{"compound": "In₂Ga₄AlSb₇ (indium gallium aluminum antimonide)", "space_group": "R3m", "system": "under biaxial strain of +4.5% in the (112̄0) plane, other dimensions fixed", "method": "PET-MAD-S 1.6 (machine-learned potential)", "energy relative to the unstrained cell [meV/atom]": 39.49, "mean in-plane stress, positive in tension [GPa]": 4.212}